Simulation summary

1. the reaction SiF2(CH3)2* → SiF2CH3* + CH3* on Pt(111): rev-vdW-DF2 breaking Si-C bond distance at the TS 2.03 angstrom, ν‡ (magnitude of the imaginary frequency, fixed slab) 160 1/cm, Q_ads^TS (Bader, net) 0.17 e, zero-point energy correction to the forward activation energy -0.04 eV